Calculated properties

Formula & Case & Method & Remark & Result \\
\hline
the aqueous cleavage of the Si-O bond of SiF2-O in the ring SiF2O(SiH2O) (a cluster model of strained SiO2) by HF & 3 further explicit waters, etchant at 1 mol/L, a second alternative to the lowest path found, associative path & DLPNO-CCSD(T)/CBS//B3LYP-D4 plus ωB97M-V/SMD solvation & this method missed its lab check; rough, as a constrained structure stands in for a saddle & Gibbs free energy barrier at 25 °C (largest rise from the reactants or any preceding minimum) 40.1 kJ mol⁻¹ \\
aqueous oxidation of the Si-Si bond of SiH2(SiH3)-SiH3 (a cluster model of silicon) by H2O2 with F⁻ & multi-step oxidation pathway, 3 extra explicit waters, 1 mol L⁻¹ pre-associated etchant & DLPNO-CCSD(T)/CBS//B3LYP-D4 plus ωB97M-V/SMD solvation & this method missed its lab check & Gibbs free energy barrier at 25 °C (largest rise from the reactants or any preceding minimum) 98.2 kJ mol⁻¹; log10 of the pseudo-first-order Eyring rate constant per bond in s⁻¹ at 25 °C and 1 mol/L preassociated etchant -4.4 \\
aqueous reaction of water with the SiO$_{2}$ model cluster SiF$_{3}$-OSiH$_{3}$ that breaks the Si–O bond & 3 additional explicit water molecules, pure water, associative pathway, not the lowest one found & DLPNO-CCSD(T)/CBS//B3LYP-D4 plus ωB97M-V/SMD solvation & this method missed its lab check & Gibbs free energy barrier at 25 °C (largest rise from the reactants or any preceding minimum) 38.5 kJ mol⁻¹ \\
Si–N bond-breaking reaction between H$_{3}$PO$_{4}$ and Si(NH$_{2}$)$_{3}$-NHSiF$_{3}$ (silicon nitride in the cluster approximation) under aqueous conditions & 1 M etchant, 3 more waters treated explicitly, associative channel, distinct from the lowest-lying path found & r²SCAN-D4/SMD//B3LYP-D4 & this method missed its lab check; ωB97M-V's Si-N barriers are far below those from measured etch rates & Gibbs free energy barrier at 25 °C (largest rise from the reactants or any preceding minimum) 114.5 kJ mol⁻¹ \\
Si-O hydrolysis step in acidic wet etching of SiO$_{2}$ (modeled by the Si(OH)F$_{2}$-OSi(OH)$_{3}$ cluster) with aqueous H$_{3}$O⁺ & 1 M etchant, 3 more waters treated explicitly, associative channel, distinct from the lowest-lying path found & PBE0-D3(BJ)/SMD//B3LYP-D4 & this method missed its lab check; probably too high, as the hydronium must stay beside the bond & Gibbs free energy barrier at 25 °C (largest rise from the reactants or any preceding minimum) 81.7 kJ mol⁻¹ \\
breaking of the germanium-germanium bond in Ge(GeH$_{3}$)(OH)$_{2}$-GeH$_{3}$ (a molecular model of germanium) by the HF$_{2}$⁻ ion in water & with 3 extra explicit water molecules and 1 M etchant, via a direct route with no adduct, other than the lowest route identified & ωB97M-V/SMD//B3LYP-D4 & this method missed its lab check; ωB97M-V's barriers for Ge and SiGe are far above those from measured etch rates & Gibbs free energy barrier at 25 °C (largest rise from the reactants or any preceding minimum) 136.0 kJ mol⁻¹ \\
Si–Br bond cleavage in SiH$_{3}$-Br by F⁻ in aqueous solution & 3 additional explicit water molecules, 1 M etchant, associative mechanism & PBE0-D3(BJ)/SMD//B3LYP-D4 & this method missed its lab check; rough, as its top isn't a saddle & Gibbs free energy barrier at 25 °C (largest rise from the reactants or any preceding minimum) 30.7 kJ mol⁻¹; log10 of the per-bond transition state theory rate in s⁻¹ at 25 °C in 1 M etchant 7.4 \\
Si–N bond cleavage by HF together with H$_{3}$O⁺ in the silicon nitride cluster model SiF$_{3}$-N(SiH$_{3}$)$_{2}$ in aqueous solution & 3 more waters included explicitly, 1 mol dm⁻³ etchant with its components already associated, proceeds associatively & ωB97M-V/SMD//B3LYP-D4 & this method missed its lab check; ωB97M-V's Si-N barriers are far below those from measured etch rates & Gibbs free energy barrier at 25 °C (largest rise from the reactants or any preceding minimum) 44.9 kJ mol⁻¹; log10 of the pseudo-first-order Eyring rate constant per bond in s⁻¹ at 25 °C and 1 mol/L preassociated etchant 4.9 \\
aqueous reaction of water with the SiGe model cluster SiH(GeH$_{3}$)(SiH$_{3}$)-GeH$_{3}$ that breaks the Si–Ge bond & extra explicit H2O: 3, medium: pure water, mechanism: associative & ωB97M-V/SMD//B3LYP-D4 & this method missed its lab check; rough, as its top isn't a saddle; ωB97M-V's barriers for Ge and SiGe are far above those from measured etch rates & Gibbs free energy barrier at 25 °C (largest rise from the reactants or any preceding minimum) 121.3 kJ mol⁻¹; lg(k/s⁻¹) per bond from Eyring theory in pure H2O at 25 °C -8.5 \\
the aqueous cleavage of the Si-N bond of Si(NH2)3-NHSiF3 (a cluster model of silicon nitride) by HF with H3O⁺ & 3 further explicit waters, etchant at 1 mol/L, its parts already together, associative path & ωB97M-V/SMD//B3LYP-D4 & this method missed its lab check; probably overstates the barrier, as another protonated group would leave first; ωB97M-V's Si-N barriers are far below those from measured etch rates & Gibbs free energy barrier at 25 °C (largest rise from the reactants or any preceding minimum) 92.5 kJ mol⁻¹; log10 of the pseudo-first-order Eyring rate constant per bond in s⁻¹ at 25 °C and 1 mol/L preassociated etchant -3.4 \\
SiF$_{3}$–OSi(OH)$_{2}$F + H2O (aqueous Si–O cleavage assisted by H$_{3}$PO$_{4}$, SiO$_{2}$ cluster model) & 3 additional explicit water molecules, 1 M etchant, associative mechanism & r²SCAN-D4/SMD//B3LYP-D4 & this method missed its lab check; rough, as its top isn't a saddle & Gibbs free energy barrier at 25 °C (largest rise from the reactants or any preceding minimum) 31.3 kJ mol⁻¹; log10 of the per-bond transition state theory rate in s⁻¹ at 25 °C in 1 M etchant 7.3 \\
the aqueous cleavage of the Ge-H bond of Ge(GeH3)2F-H (a cluster model of germanium) by HF2⁻ & 3 further explicit waters, etchant at 1 mol/L, associative path & LC-ωPBE-D3(BJ)/SMD//B3LYP-D4 & this method missed its lab check; ωB97M-V's barriers for Ge and SiGe are far above those from measured etch rates & Gibbs free energy barrier at 25 °C (largest rise from the reactants or any preceding minimum) 128.7 kJ mol⁻¹; log10 of the per-bond transition state theory rate in s⁻¹ at 25 °C in 1 M etchant -9.7 \\
breaking of the Ta-O bond in a cluster model of Ta$_{2}$O$_{5}$, TaO(OH)$_{2}$-OTaO(OH)$_{2}$, on reaction with H$_{3}$PO$_{4}$ in the aqueous phase & 3 additional explicit water molecules, 1 M etchant, pathway in which the metal first binds the incoming group & PBE0-D3(BJ)/SMD//B3LYP-D4 & this method missed its lab check; the metal has fewer neighbors than in many solids, so may react far more easily than its film; the metal may hold too few waters; ωB97M-V's barriers on metals are below measured ones; forms with a further bridge, which can be much lower, were left out & largest free energy barrier at 25 °C measured from the reactants or any preceding on- or off-pathway minimum 57.2 kJ mol⁻¹; log10 of the per-bond transition state theory rate in s⁻¹ at 25 °C in 1 M etchant 2.8 \\
Ti–N bond scission in TiF$_{3}$-NH$_{2}$ (oxidized Ti nitride surface cluster) by aqueous HF in the presence of H$_{3}$O⁺ & 3 extra explicit H2O, [preassociated etchant] = 1 M, via initial coordination of the entering group to the metal & ωB97M-V/SMD//B3LYP-D4 & this method missed its lab check; the metal has fewer neighbors than in many solids, so may react far more easily than its film; the metal may hold too few waters; ωB97M-V's barriers on metals are below measured ones & Gibbs free energy barrier at 25 °C (largest rise from the reactants or any preceding minimum) 62.4 kJ mol⁻¹; log10 of the pseudo-first-order Eyring rate constant per bond in s⁻¹ at 25 °C and 1 mol/L preassociated etchant 1.9 \\
aqueous cleavage of the Si-H bond of Si(OSiH3)(SiH3)(OH)-H (a cluster model of silicon with oxygen) by water & extra explicit H2O: 3, medium: pure water, mechanism: associative & PBE0-D3(BJ)/SMD//B3LYP-D4 & this method missed its lab check & Gibbs free energy barrier at 25 °C (largest rise from the reactants or any preceding minimum) 80.9 kJ mol⁻¹; lg(k/s⁻¹) per bond from Eyring theory in pure H2O at 25 °C -1.4 \\
Si–N bond-breaking reaction between HF and Si(NH$_{2}$)$_{3}$-NHSi(NH$_{2}$)$_{3}$ (silicon nitride in the cluster approximation) under aqueous conditions & 3 additional explicit water molecules, 1 M etchant, associative mechanism & LC-ωPBE-D3(BJ)/SMD//B3LYP-D4 & this method missed its lab check; probably overstates the barrier, as another protonated group would leave first; ωB97M-V's Si-N barriers are far below those from measured etch rates & Gibbs free energy barrier at 25 °C (largest rise from the reactants or any preceding minimum) 49.5 kJ mol⁻¹; log10 of the per-bond transition state theory rate in s⁻¹ at 25 °C in 1 M etchant 4.1 \\
the aqueous cleavage of the Si-N bond of Si(OH)3-NHCH3 (a cluster model of SiCN) by H3PO4 & 3 further explicit waters, etchant at 1 mol/L, associative path & LC-ωPBE-D3(BJ)/SMD//B3LYP-D4 & this method missed its lab check; ωB97M-V's Si-N barriers are far below those from measured etch rates & Gibbs free energy barrier at 25 °C (largest rise from the reactants or any preceding minimum) 34.0 kJ mol⁻¹; log10 of the per-bond transition state theory rate in s⁻¹ at 25 °C in 1 M etchant 6.8 \\
Si–N bond cleavage by F⁻ in the silicon nitride cluster model SiH(OH)$_{2}$-NHSiH$_{3}$ in aqueous solution & 3 additional explicit water molecules, 1 M etchant, associative mechanism & ωB97M-V/SMD//B3LYP-D4 & this method missed its lab check; ωB97M-V's Si-N barriers are far below those from measured etch rates & Gibbs free energy barrier at 25 °C (largest rise from the reactants or any preceding minimum) 64.1 kJ mol⁻¹; log10 of the per-bond transition state theory rate in s⁻¹ at 25 °C in 1 M etchant 1.6; dilute-limit log k at 25 °C (k = second-order Eyring rate constant per bond in M⁻¹ s⁻¹) 1.6 \\
Si–N bond cleavage in Si(NH$_{2}$)$_{2}$(OH)-NH$_{2}$ (silicon nitride cluster model) via acid hydrolysis with aqueous H$_{3}$O⁺ & 3 additional explicit water molecules, 1 M etchant, associative mechanism & ωB97M-V/C-PCM//B3LYP-D4 & this method missed its lab check; ωB97M-V's Si-N barriers are far below those from measured etch rates & Gibbs free energy barrier at 25 °C (largest rise from the reactants or any preceding minimum) 28.8 kJ mol⁻¹; log10 of the per-bond transition state theory rate in s⁻¹ at 25 °C in 1 M etchant 7.8 \\
aqueous cleavage of the Si-N bond of Si(NH2)2F-NHSiH3 (a cluster model of silicon nitride) by H2O2 (keeping its O-O bond) & 1 M etchant, 3 more waters treated explicitly, associative channel, distinct from the lowest-lying path found & ωB97M-V/SMD//B3LYP-D4 & this method missed its lab check; a structure keeps a stray imaginary mode; ωB97M-V's Si-N barriers are far below those from measured etch rates & Gibbs free energy barrier at 25 °C (largest rise from the reactants or any preceding minimum) 53.7 kJ mol⁻¹ \\
the aqueous cleavage of the Si-N bond of Si(NH2)2F-NH2 (a cluster model of silicon nitride) by HF2⁻ & 3 further explicit waters, etchant at 1 mol/L, an alternative to the lowest path found, associative path & ωB97M-V/SMD//B3LYP-D4 & this method missed its lab check; ωB97M-V's Si-N barriers are far below those from measured etch rates & Gibbs free energy barrier at 25 °C (largest rise from the reactants or any preceding minimum) 43.1 kJ mol⁻¹ \\
the aqueous cleavage of the Si-Ge bond of Si(GeH3)(OH)2-GeH3 (a cluster model of SiGe) by water (helped by ethylenediamine) & 3 further explicit waters, etchant at 1 mol/L, associative path & LC-ωPBE-D3(BJ)/SMD//B3LYP-D4 & this method missed its lab check; ωB97M-V's barriers for Ge and SiGe are far above those from measured etch rates & Gibbs free energy barrier at 25 °C (largest rise from the reactants or any preceding minimum) 46.5 kJ mol⁻¹; log10 of the per-bond transition state theory rate in s⁻¹ at 25 °C in 1 M etchant 4.7 \\
aqueous B(OH)$_{2}$-OB(OH)$_{2}$ + HF + H$_{3}$O⁺ reaction (B–O cleavage, B$_{2}$O$_{3}$ cluster model) & 3 more waters included explicitly, 1 mol dm⁻³ etchant with its components already associated, proceeds associatively & LC-ωPBE-D3(BJ)/SMD//B3LYP-D4 & this method missed its lab check & Gibbs free energy barrier at 25 °C (largest rise from the reactants or any preceding minimum) 55.3 kJ mol⁻¹; log10 of the pseudo-first-order Eyring rate constant per bond in s⁻¹ at 25 °C and 1 mol/L preassociated etchant 3.1 \\
the aqueous cleavage of the Si-N bond of SiF3-NHSiH3 (a cluster model of silicon nitride) by H2F3⁻ & 3 further explicit waters, etchant at 1 mol/L, associative path & PBE0-D3(BJ)/SMD//B3LYP-D4 & this method missed its lab check; ωB97M-V's Si-N barriers are far below those from measured etch rates & Gibbs free energy barrier at 25 °C (largest rise from the reactants or any preceding minimum) 37.0 kJ mol⁻¹; log10 of the per-bond transition state theory rate in s⁻¹ at 25 °C in 1 M etchant 6.3 \\
OH⁻-induced Si–O bond scission in Si(CH$_{3}$)$_{2}$(OH)–OSi(OH)$_{3}$ (low-k OSG cluster model) in aqueous solution & 3 additional explicit water molecules, 1 M etchant, associative mechanism & PBE0-D3(BJ)/SMD//B3LYP-D4 & this method missed its lab check & Gibbs free energy barrier at 25 °C (largest rise from the reactants or any preceding minimum) 86.6 kJ mol⁻¹; log10 of the per-bond transition state theory rate in s⁻¹ at 25 °C in 1 M etchant -2.4 \\
aqueous cleavage of the Si-N bond of SiF3-NHSiH3 (a cluster model of silicon nitride) by acetic acid & 3 additional explicit water molecules, 1 M etchant, associative mechanism & ωB97M-V/C-PCM//B3LYP-D4 & this method missed its lab check; ωB97M-V's Si-N barriers are far below those from measured etch rates & largest free energy barrier at 25 °C measured from the reactants or any preceding on- or off-pathway minimum 52.3 kJ mol⁻¹; log10 of the per-bond transition state theory rate in s⁻¹ at 25 °C in 1 M etchant 3.6 \\
aqueous cleavage of the Si-N bond of Si(NH2)3-NH2 (a cluster model of silicon nitride) by HO2⁻ (keeping its O-O bond) & 3 additional explicit water molecules, 1 M etchant, associative mechanism & LC-ωPBE-D3(BJ)/SMD//B3LYP-D4 & this method missed its lab check; ωB97M-V's Si-N barriers are far below those from measured etch rates & Gibbs free energy barrier at 25 °C (largest rise from the reactants or any preceding minimum) 51.1 kJ mol⁻¹; log10 of the per-bond transition state theory rate in s⁻¹ at 25 °C in 1 M etchant 3.8 \\
Si-Si bond cleavage in Si(OH)$_{3}$-SiH$_{3}$ (a cluster model of silicon) by HF in aqueous solution & 3 additional explicit water molecules, 1 M etchant, associative mechanism & ωB97M-V/SMD//B3LYP-D4 & this method missed its lab check & Gibbs free energy barrier at 25 °C (largest rise from the reactants or any preceding minimum) 71.5 kJ mol⁻¹; log10 of the per-bond transition state theory rate in s⁻¹ at 25 °C in 1 M etchant 0.3; dilute-limit log k at 25 °C (k = second-order Eyring rate constant per bond in M⁻¹ s⁻¹) 0.3 \\
Ge–O bond cleavage in GeH$_{3}$-OH by F⁻ in aqueous solution & 3 additional explicit water molecules, 1 M etchant, associative mechanism & r²SCAN-D4/SMD//B3LYP-D4 & this method missed its lab check; rough, as its top isn't a saddle & Gibbs free energy barrier at 25 °C (largest rise from the reactants or any preceding minimum) 80.3 kJ mol⁻¹; log10 of the per-bond transition state theory rate in s⁻¹ at 25 °C in 1 M etchant -1.3 \\
aqueous cleavage of the P-O bond of PO(OH)2-OSi(OH)3 (a cluster model of phosphosilicate glass) by HF with H3O⁺ & 3 more waters included explicitly, 1 mol dm⁻³ etchant with its components already associated, proceeds associatively & PBE0-D3(BJ)/SMD//B3LYP-D4 & this method missed its lab check & Gibbs free energy barrier at 25 °C (largest rise from the reactants or any preceding minimum) 95.8 kJ mol⁻¹; log10 of the pseudo-first-order Eyring rate constant per bond in s⁻¹ at 25 °C and 1 mol/L preassociated etchant -4.0 \\
Si(OSiH$_{3}$)$_{2}$F–OSiH$_{3}$ + H2O (aqueous Si–O cleavage assisted by NH$_{3}$, SiO$_{2}$ cluster model) & 3 additional explicit water molecules, 1 M etchant, associative mechanism & ωB97M-V/C-PCM//B3LYP-D4 & this method missed its lab check & Gibbs free energy barrier at 25 °C (largest rise from the reactants or any preceding minimum) 60.1 kJ mol⁻¹; log10 of the per-bond transition state theory rate in s⁻¹ at 25 °C in 1 M etchant 2.3 \\
the aqueous cleavage of the Si-N bond of Si(OH)3-NH2 (a cluster model of silicon nitride) by H3PO4 & 3 further explicit waters, etchant at 1 mol/L, associative path & r²SCAN-D4/SMD//B3LYP-D4 & this method missed its lab check; ωB97M-V's Si-N barriers are far below those from measured etch rates & Gibbs free energy barrier at 25 °C (largest rise from the reactants or any preceding minimum) 25.5 kJ mol⁻¹; log10 of the per-bond transition state theory rate in s⁻¹ at 25 °C in 1 M etchant 8.3 \\